{"formula": "am-InGaZnO₄", "case": "Ga atom (bonded to 4 O; 3.72 Å from the defect) at an O vacancy holding one H (charge +1; as H on metal; the missing O was bonded to 2 Ga and 2 Zn; nearest metals Zn at 1.7 Å, Ga at 1.7 Å, Ga at 2.3 Å, Zn at 2.6 Å and Zn at 3.6 Å)", "xc": "LAK on r2SCAN geometries", "remark": "such values missed their lab check; a learned potential made the glass", "quadrupole coupling C_Q of ⁷¹Ga [MHz]": -23.7}
{"formula": "am-Ga₂O₃", "case": "Ga atom (bonded to 4 O; to 5 O without the defect; 3.80 Å from the defect) at an O vacancy (charge +2; the missing O was bonded to 3 Ga; nearest metals Ga at 2.1 Å, Ga at 2.4 Å, Ga at 3.0 Å, Ga at 3.2 Å and Ga at 3.5 Å)", "xc": "LAK on r2SCAN geometries", "remark": "such values missed their lab check; a learned potential made the glass; the structure isn't a minimum in HSE06; includes a lasting rearrangement of the glass", "quadrupole coupling C_Q of ⁷¹Ga [MHz]": 24.2}
{"formula": "In-Ga-Zn oxide (amorphous, 1:3:2 metal atomic ratio)", "case": "Ga atom (bonded to 4 O; 3.94 Å from the defect) at interstitial H (charge -1; as a hydroxyl; nearest metals Zn at 2.2 Å, Ga at 2.5 Å, Ga at 2.7 Å, In at 2.8 Å and Ga at 3.0 Å)", "xc": "DFT-r2SCAN", "remark": "such values missed their lab check; a learned potential made the glass; it may ionize in a larger cell; metals trap two of the electrons, and in HSE06 such forms are almost never as stable as charge +1; includes a lasting rearrangement of the glass", "quadrupole coupling C_Q of ⁷¹Ga [MHz]": -12.1, "field-gradient asymmetry η": 0.56}